Simulation summary

Crystal & Symmetry & System & Method & Remark & Result \\
\hline
orthorhombic PbIn3Ru2 & Pmma & - & HSE03+SOC & doubtful: it includes the strain energy of another functional's geometry & E − E(Fmmm ordering) 8.013 meV atom⁻¹ \\
Li2MgCdSb2 & P-4m2 & - & PBEsol & - & D_calc 4.521 g/cm3; avg. NN distance rNN 2.861 Å; cell length a 4.683 Å; unit-cell edge length c 6.601 Å; mean distance d_avg of the 8 nearest atoms from the Sb site 2.865 Å \\
Ca2Sc2O5 & C2/m & - & MACE-MPA-0 (machine-learned potential) & - & arithmetic mean of the Voigt and Reuss shear moduli 65.52 GPa; Hill-averaged Young's modulus 168.0 GPa; Poisson's ratio (Hill) 0.282; isotropic aggregate VP 7.880 km s⁻¹; transverse acoustic velocity vT in polycrystalline form 4.340 km s⁻¹; Debye temperature from elastic constants 608.4 K \\
tetragonal Fe2CsP2 & I4/mmm & - & r2SCAN & - & V/N 20 Å³/atom \\
tetragonal In2CaSb & P4/mmm & at p = 1.5 GPa & HISS & - & calculated bandgap 0.0 eV \\
cubic ZnNi4Hf & F-43m & - & r2SCAN & - & ΔHf -0.4 eV/atom \\
monoclinic Sc6TeO4 & C2/m & - & PBEsol & without LO-TO splitting & highest Γ-point phonon frequency 394 1/cm \\
CdSiN2 & R-3m & on the lattice of CdCN2 & PBEsol & - & density of states within about 0.2 eV of the Fermi energy 0.172 states/eV per atom; mean carrier speed at the Fermi energy 3.113 10⁵ m/s; stiffness matrix element C11 190.1 GPa; stiffness matrix element C12 131.6 GPa; stiffness matrix element C13 206.6 GPa; stiffness matrix element C33 304.5 GPa \\
InTe & - & two-dimensional crystal & HSE06@PBE & - & ionization potential 5.8 eV \\
trigonal HgCdBeSe3 & P3m1 & - & HSE06 & - & electron band mass 0.11 m_0 \\
tetragonal Ta2Y3N5O2 & I4/mmm & - & r2SCAN & - & electron band mass 0.17 m_0 \\
hexagonal Sn2GePb & P-6m2 & biaxially strained by -1.6% in the (10-10) plane & PBEsol & - & V/N 32 Å³/atom \\
triclinic C8H12O4 & P-1 & - & r2SCAN+D3(BJ)-ATM & doubtful & hole conductivity effective mass (directional harmonic mean) 2.487 m_0 \\
tetragonal FeRuBa2O6 & P4/mmm & P4/mmm ordering, 67% unlike pairs & HSE06 & - & net spin moment 0.8 μ_B/atom \\
Sn3ZrO & Pm-3m & - & PBEsol & - & bulk elastic modulus 95 GPa \\
rhombohedral PbZrMg2O6 & R3 & biaxially strained by +1% in the (0001) plane & HSE06 & - & V/N 12 Å³/atom \\